Simulation summary

Formula & Symmetry & Case & Method & Remark & Result \\
\hline
rutile GeO2 & P42/mnm & Si on Ge's site next to interstitial H, charge +1, Cs symmetry, local vibrational mode: the 2nd highest of 4, a bend or wag of H across its bond to O & r²SCAN & - & mode kinetic energy fraction on the defect H 0.96; angle between the c axis and the displacement of the defect H atom 90 deg \\
wurtzite GaN & - & B substitutional on Ga paired with a N interstitial, charge +2, Cs symmetry, local vibrational mode: the highest of 11, shared by the defect's B and N & r²SCAN & - & mode kinetic energy fraction on the defect N 0.55; mode kinetic energy fraction on the defect B 0.38; fraction of the mode's kinetic energy on an N atom 1.40 Å from the defect N (larger fraction of 2 such atoms) 0.03; mode KE fraction on an N neighbour at 1.40 Å from the defect N (lower value of 2 such neighbours) 0.03; angle between the c axis and the displacement of the defect N atom 54 deg \\
ZB GaAs & - & N substitutional on As paired with a Si substitutional on Ga, charge -1, Cs symmetry, local vibrational mode: the 2nd highest of 5 & r²SCAN & - & mode kinetic energy fraction on the defect N 0.91; fraction of the mode's kinetic energy on a Ga atom 1.97 Å from the defect's N atom (larger fraction of 2 such atoms) 0.03; lesser of the fractional contributions to the mode kinetic energy from the 2 Ga neighbours 1.97 Å away from the N of the defect 0.03; angle between ⟨110⟩ and the displacement of the defect N atom 0 deg \\
ZrHfO$_4$ & Pc & Si substitutional on Hf paired with a Si substitutional on Hf, polar orthorhombic phase, Hf and Zr in alternate (001) planes, charge 0, C1 symmetry, local vibrational mode: the 3rd highest of 3 found about its light atoms, mostly of atoms other than the defect's Si and Si & r²SCAN & may lie within the host's longitudinal optical band & mode kinetic energy fraction on O at 1.86 Å from the defect's Si 0.19; mode kinetic energy fraction on O at 1.77 Å from the defect's Si 0.18; mode kinetic energy fraction on O at 1.71 Å from the defect's Si 0.16; fractional contribution to the mode kinetic energy from an O atom in the neighbourhood of the defect 0.11; mode kinetic energy fraction on O at 1.70 Å from the defect's Si 0.05; fraction of the mode's kinetic energy on the defect Si atom that is closer to its nearest O 0.03 \\
diamond-cubic Ge & - & Mg substitutional, at the measured lattice, charge -2, Td symmetry, local vibrational mode: the only one, 3-fold degenerate & r²SCAN & the cell may be too small & mode kinetic energy fraction on the defect Mg 0.74; largest single-atom fractional contribution to the mode kinetic energy among the 3 Ge neighbors 2.48 Å away from the Mg of the defect 0.06; squared amplitude of the normalized mass-weighted eigenvector on a Ge atom 2.48 Å from the defect Mg, 2nd largest of 3 such values 0.06; 3rd largest fractional contribution to the mode kinetic energy among the 3 Ge neighbors 2.48 Å away from the Mg of the defect 0.06; kinetic energy distribution (KED) fraction for one germanium atom 2.49 Å from the defect's magnesium 0.06 \\
B4 ZnO & - & Cu substitutional on Zn paired with a Si substitutional on Zn, charge +1, C1 symmetry, local vibrational mode: the 2nd highest of 6 & r²SCAN & - & mode kinetic energy fraction on the defect Si 0.44; KE(O)/KE(mode) for O at 1.67 Å from defect Si (maximum over 3 such atoms) 0.35; fractional contribution to the mode's kinetic energy from the 2nd largest contributor of 3 oxygen atoms 1.67 Å from the defect's silicon 0.15; proportion of the vibrational mode's kinetic energy carried by an O neighbour 1.67 Å away from the Si of the defect (3rd greatest share of 3 such neighbours) 0.03; angle between the c axis and the displacement of the defect Si atom 71 deg \\
C & Fd$\bar{3}$m & Ge substitutional paired with a C interstitial, charge -1, Cs symmetry, local vibrational mode: the 5th highest of 5 found about its light atoms, mostly of atoms other than the defect's C & r²SCAN & the defect has a further local mode, which wasn't calculated & fractional contribution of a nearby carbon atom to the kinetic energy of the mode (3rd highest of 3 such contributions) 0.02 \\
bixbyite In$_2$O$_3$ & Ia$\bar{3}$ & Ga substitutional on In paired with a Si substitutional on In, charge +1, C1 symmetry, local vibrational mode: the highest of 4 found about its light atoms, mainly a stretch of O-Si & r²SCAN & - & mode kinetic energy fraction on O at 1.67 Å from the defect's Si 0.66; mode kinetic energy fraction on the defect Si 0.27; mode kinetic energy fraction on O at 1.70 Å from the defect's Si 0.02; angle between ⟨111⟩ and the displacement of the defect Si atom 16 deg \\
4H-SiC & - & Be substitutional on Si paired with the O interstitial, 4H polytype, charge 0, Cs symmetry, local vibrational mode: the 2nd highest of 2 & r²SCAN & may lie within the host's longitudinal optical band & mode kinetic energy fraction on the defect Be 0.37; fraction of the mode's kinetic energy on a C atom 1.71 Å from the defect's Be atom (larger fraction of 2 such atoms) 0.21; lesser of the fractional contributions to the mode kinetic energy from the 2 C neighbours 1.71 Å away from the Be of the defect 0.16; angle between the c axis and the displacement of the defect Be atom 58 deg \\
monoclinic ZrO2 & P21/c & C on O's site next to Ti on Zr's site, charge +4, at a 3-fold site of O, C1 symmetry, local vibrational mode: the 2nd highest of 2, mainly a stretch of O-C & r²SCAN & the structure may be metastable in r2SCAN & mode kinetic energy fraction on the defect C 0.64; mode kinetic energy fraction on O at 1.30 Å from the defect's C 0.34 \\
MgO & Fm-3m & N on O's site next to Na on Mg's site, charge +4, Cs symmetry, local vibrational mode: the 2nd highest of 3 & r²SCAN & - & kinetic energy distribution (KED) fraction for one magnesium atom 2.23 Å from the defect's nitrogen 0.02; angle between ⟨110⟩ and the displacement of the defect N atom 0 deg \\
2H-WSe$_2$ & P6$_3$/mmc & N substitutional on Se paired with an O substitutional on Se, 2H polytype, at the measured lattice, charge -1, C3v symmetry, local vibrational mode: the 4th highest of 5, 2-fold degenerate & r²SCAN & - & mode kinetic energy fraction on the defect O 0.95 \\
w-AlN & - & N interstitial, charge -3, Cs symmetry, local vibrational mode: the only one found about its light atoms, mainly a stretch of Al-N & r²SCAN & - & mode kinetic energy fraction on the defect N 0.29; mode kinetic energy fraction on the top contributor of 3 nearby N atoms 0.27; fractional contribution of a nearby nitrogen atom to the kinetic energy of the mode (2nd highest of 3 such contributions) 0.21; mode kinetic energy fraction on Al at 1.78 Å from the defect's N 0.06; fractional contribution of a nearby nitrogen atom to the kinetic energy of the mode (3rd highest of 3 such contributions) 0.04; angle between the c axis and the displacement of the defect N atom 45 deg \\
ZB InP & - & O substitutional on P paired with P on the In site, charge +3, C3v symmetry, local vibrational mode: the highest of 5 found about its light atoms, mainly a stretch of P-O & r²SCAN & - & mode kinetic energy fraction on the defect O 0.64; mode kinetic energy fraction on the defect P 0.36; angle between ⟨111⟩ and the displacement of the defect O atom 0 deg \\
cubic ZnSe & - & Cl substitutional on Se paired with a N substitutional on Se, charge 0, Cs symmetry, local vibrational mode: the 3rd highest of 4, mainly a stretch of Zn-N & r²SCAN & - & mode kinetic energy fraction on the defect N 0.91; kinetic energy distribution (KED) fraction for one zinc atom 1.99 Å from the defect's nitrogen 0.06; angle between ⟨111⟩ and the displacement of the defect N atom 8 deg \\
A-type La$_2$O$_3$ & - & Ge substitutional on La paired with a Si substitutional on La, charge 0, C1 but nearly Cs symmetry, local vibrational mode: the 4th highest of 4 found about its light atoms & r²SCAN & - & KE(O)/KE(mode) for O at 1.67 Å from defect Si (higher ratio of 2 such atoms) 0.38; proportion of the vibrational mode's kinetic energy carried by an O neighbour 1.67 Å away from the Si of the defect (lesser share of 2 such neighbours) 0.33; mode kinetic energy fraction on the defect Si 0.18; mode kinetic energy fraction on O at 1.64 Å from the defect's Si 0.10 \\